Task: estimate the r2SCAN result for HoRbO2 (space group R-3m).
Answer: formation energy per atom -3.0 eV per atom

Q: What does HSE06 give for Bi2Gd3CaNaTe2O13 (space group C2/m)?
A: The theoretical minimum direct energy gap is 1.90 eV.

Task: estimate the HSE06 result for orthorhombic VCaO3 (space group Pnma).
Answer: magnetic moment per atom 0.2 μB/atom

Task: estimate the r²SCAN+D4 result for CuGa2O3(OH) (space group P1).
Answer: formation energy per atom -1.5 eV per atom

Q: What does r2SCAN give for HgAg2SiO4 (space group Fmm2)?
A: The formation energy per atom is -1.2 eV per atom.

Task: estimate the r2SCAN result for the (110) facet of Al2MnGeN4 (space group Pmn2_1).
Answer: surface energy γ 1.9 J/m^2

Q: What does r2SCAN give for NbPt (space group Pmmn)?
A: The shear elastic modulus is 111 GPa and the elastic modulus is 290 GPa.

Q: What does r²SCAN+U give for Ba2NiNbO6 (space group R-3m)?
A: The formation energy per atom is -2.7 eV per atom.